Simulation summary

Compound, System, Theory, Remark, Isotropic ¹⁷⁷Hf hyperfine coupling a [MHz], Axial ¹⁷⁷Hf hyperfine coupling b (A∥ = a + 2b) [MHz]
monoclinic HfO2, "Zr-on-Hf substitution adjacent to a La-on-Hf substitution, charge 0, spin 1/2, about C1 symmetry, nucleus: Hf with 7 O at 2.00 to 2.29 Å, 2.1 Å from the atom with the most spin", PBEsol on HSE06 geometries, the isotropic part lacks core polarization, -15.0, -1.01